Computed values

crystal  system  functional  remark  segregation energy from its most stable form, off the lattice sites beside an empty Co site, in bulk CoSi2 (negative if bound) (most stable site) [eV]
Mo on the Co sublattice at the coincidence-matched interface of Si-terminated CoSi2(111) and bilayer graphene  one solute atom per 1.10 nm², matched at 3:7 surface cells, rotated by 10.9°, graphene strained by 0.1% and 0.1%  r2SCAN+rVV10  not checked against measurements; an idealized interface, with no sites tried inside the graphene; a lower, rearranged form isn't counted  -0.68